Computed values

Compound, Space group, System, Functional, Remark, Result
wurtzite GaN with Lu on 8.33% of the cation sites, -, "(0001) film at -1% biaxial strain, one quasi-random Ga44Lu4N48 cell", r2SCAN+rVV10, the same calculation in HSE06 missed its lab check, theoretical band gap (counting any defect levels) 2.49 eV
silicon dangling bond back-bonded to three carbon atoms near the interface of SiO₂ with the (112̄0) face of 4H-SiC, -, "0.8 Å into the 4H-SiC from interface 2, total charge +1, reaction: Si-H → bare Si + H in a nearby bond", HISS + transition-state theory with a kT/h prefactor, one path at one site in one model; the same calculation in HSE06 missed its lab check, log10 of the zero-point-corrected reverse rate per second (at 125 °C) 8.3; log10 of the zero-point-corrected reverse rate per second (at 400 °C) 10.4
periodic bulk crystal of InF₃, R-3c, etch reaction InF3(s) + 3 C2H6(g) → In(C2H5)3(g) + 3 HF(g), ωB97M-V//r2SCAN+rVV10, only r2SCAN+rVV10 has a lab check's verdict, overall reaction energy per atom removed 6.21 eV
Hf₀.₅Zr₀.₅O₂/SiO₂ gate stack on Si(001), -, O atom (bonded to 2 Si at 1.59 to 1.67 Å with an angle of 139°; 3.5 Å from the defect's centre; 0.8 Å into the amorphous SiO2 from the Si/SiO2 interface at the channel's lower face) at a Si dangling bond (backed by three Si) (charge -1; 0.4 Å into the Si from the Si/SiO2 interface at the channel's lower face) in a stack, HSE06 ΔSCF, atoms' shifts narrowly missed their lab check; one small model of the interface, core-level O 1s binding-energy shift (relative to the mean line inside the amorphous SiO2 on the channel's upper face without the defect) -1.24 eV
"free-standing h-BN monolayer with one B vacancy and one Mn adatom, at 6% biaxial tensile strain", -, -, HSE06+rVV10 on r2SCAN+rVV10 geometries, not checked against measurements; this method shows no barrier at that structure, barrier to pass through the sheet from where it lands -0.01 eV
Os, P6₃/mmc, "freestanding 0.47 nm (101̄0) film, 4 atomic planes, top and bottom Os-terminated and truncated 0.79 Å above the next plane, [0001] transport at 300 K", PBEsol + non-self-consistent spin-orbit coupling on rescaled r2SCAN geometries, not checked against measurements, ballistic conductance per width (Fermi level shifted by -0.2 eV) 7.32 G₀/nm; ballistic conductance per width (Fermi level shifted by -0.1 eV) 6.34 G₀/nm; ballistic conductance per width (Fermi level shifted by +0.1 eV) 8.35 G₀/nm; ballistic conductance per width (Fermi level shifted by +0.2 eV) 8.13 G₀/nm
HfO₂:Ni (3.12 cat%) in the monoclinic P21/c phase with compensating V_O on 1.56% of sites, -, "zero external stress, random alloy modelled by one Hf₃₁NiO₆₃ SQS", r2SCAN meta-GGA, -, mean static permittivity (at fixed strain) 17.7; lowest principal static permittivity (at fixed strain) 14.5; middle principal static permittivity (at fixed strain) 19.0; highest principal static permittivity (at fixed strain) 19.6
the aqueous equilibrium [Ga(C3H2O4)(H2O)4]⁺ ⇌ [Ga(C3H2O4)(OH)(H2O)3] + H⁺, -, "ligand, in any protonation state: malonate", ωB97M-V/C-PCM//B3LYP-D4 with no outer waters and a literature proton hydration energy, the same calculation in ωB97M-V/SMD missed its lab check, pKa at 25 °C -4.7
baddeleyite (O₂Zr), -, "N interstitial (Nᵢ), defect charge +2, C1 point symmetry", RPBE at r2SCAN's lattice, -, mean distance from N to 2 O neighbours (for the defect's N) 1.377 Å
the reaction CHCHCCH* → CHCCHC* + H* on Cu(111), -, -, optB88-vdW//rev-vdW-DF2, the same calculation in rev-vdW-DF2 missed its lab check, activation barrier from the adsorbed reactant 1.75 eV
"free-standing monolayer 1H-MoS₂ with a 21.8°, Mo-Mo-bonded 5-7 tilt boundary and one adsorbed In atom", -, -, r2SCAN+rVV10, not checked against measurements, barrier to pass through the sheet from where it lands 3.07 eV
bare RuAl(110), -, "surface Ru atom (bonded to 2 H, 6 Al and 4 Ru, and to B of the adsorbate; 0.3 Å above the adsorbate-free surface's top heavy atom) beside intact adsorbed B2H6, coverage 1.00 per nm²", r2SCAN ΔSCF on r2SCAN+rVV10 geometries, "its lab check passed, but had no case like this; its calibration, in a metal, may not carry over; at best metastable, as a reacted form is lower", "core-level Ru 3d5/2 binding energy (from the Fermi level, calibrated to one measured line) 279.13 eV"
bare Rh(111), -, "Cl atom (bonded to Si, and to Rh of the surface; one of 3 alike) of intact adsorbed SiCl4, coverage 1.01 per nm²", r2SCAN ΔSCF on r2SCAN+rVV10 geometries, "its lab check passed, but had no case like this; at best metastable, as a reacted form is lower", "core-level Cl 2p3/2 binding energy (from the Fermi level, calibrated to one measured line) 200.50 eV"
gas-phase dissociative ionization e⁻ + IrCp(CO)(NH3) → Ir(CO)(NH3)⁺ + Cp + 2 e⁻, -, -, r2SCAN-D4//ωB97X-D3(BJ), not checked against measurements, thermochemical threshold energy at 0 K 10.45 eV
SiCl₂N(CH₃)₂ adsorbed on the Si-terminated CoSi₂(111) surface, -, -, rev-vdW-DF2, this method missed its lab check, "formation energy (against CH4(g), NH3(g), SiH4(g), HCl(g) and H2(g)) -1.89 eV"
4H-SiC(0001):H (1 H per top Si), -, "etch step (*C)3SiH + H(g) → (*C)2SiH2 + *C• (H• breaking the Si-C back bond, from the Si side), simulation cell of 0.98 nm²", r2SCAN+rVV10, this method missed its lab check on barriers; a lower path may exist; on the hexagonally stacked one of this polytype's two terraces; semilocal DFT tends to lower or remove radicals' barriers, activation barrier (from the adsorbed state) 0.52 eV; transition-state energy (relative to the separated reactants) 0.46 eV; reverse barrier 0.04 eV; overall barrier (largest rise from any state to a later one) 0.52 eV